Simulation summary

Within r²SCAN, an O atom (bonded to 2 In and 1 Zn; 1.69 Å from the defect) at an O vacancy (charge +2; the missing O was bonded to 3 In and 1 Zn; nearest metals In at 2.2 Å, In at 2.4 Å, In at 2.8 Å, In at 3.3 Å and Zn at 3.5 Å) in amorphous InGaZnO4 of low density (5.53 g/cm³) (remark: not checked against measurements; a learned potential made the glass; includes a lasting rearrangement of the glass; without the cell's charged background, about 0.2 eV higher per unit of positive charge; with the core hole its sign may differ) is found to have an initial-state O 1s core-level binding energy shift relative to the O average in the defect-free film of -0.07 eV and an initial-state oxygen 1s core-electron binding energy minus that of the same atom without the defect of 0.15 eV.